Task: estimate the HISS result for a V_O–2H complex near the SiO2/GaN(1-100) interface (0.7 Å into the a-SiO2 from interface 1) (remark: one site in one model; not checked against measurements).
Answer: binding energy of 2 H relative to free atoms (positive = bound), in charge state +1 before and after 4.89 eV, binding energy of 2 H relative to free atoms (positive = bound), in charge state 0 before and after 4.52 eV and binding energy relative to 2 free H atoms (positive if bound), Fermi level at the CBM of GaN 4.52 eV